OFR2 gives ZrAuZn$_{4}$ intermetallic (P6/mmm) a calculated energy band gap of 0.0 eV.